Computed values

With rev-vdW-DF2, we obtain for MoO2Br2 adsorbed on Si-terminated Mo3Si(110) precovered with 11.8 O per nm² (1.35 nm² cell) (remark: the surface itself rearranges; the layer rearranges into a higher form than its reference, and a lower one may exist; the layer has a lower arrangement that the search missed) a longest Mo-O bond length within the adsorbate of 2.06 Å.